compound; space group; case; method; remark; surface energy [J/m²]
GeHfO₇Sc₂; #8; (010) slab, 4.4 Å thick layer; r2SCAN+rVV10; doubtful: it includes the strain energy of another functional's geometry; 1.54
TiNbRu2; Fm-3m; (110) surface, 4.4 Å film; PET-MAD-S 1.6 (machine-learned potential); -; 2.27
lithium osmate; #167; (112̄0) slab, 10.2 Å thick layer; PBE; doubtful: it includes the strain energy of another functional's geometry; 1.19
IrO₄Ru; #65; (010) slab, 6.3 Å thick layer; LDA; doubtful: it includes the strain energy of another functional's geometry; 1.84
Cu3Sn; P63/mmc; (0001) surface, 4.3 Å film; vdW-DF-cx; doubtful: it includes the strain energy of another functional's geometry; 1.43
HfTiO4; P21; (001) surface, 15.1 Å film; PBE; doubtful: it includes the strain energy of another functional's geometry; 2.50
hafnium disulfide; #122; (110) slab, 7.8 Å thick layer; LDA; doubtful: it includes the strain energy of another functional's geometry; -0.14
NiTe₂Zn; #164; (101̄0) slab, 14.6 Å thick layer; PBEsol; -; 0.40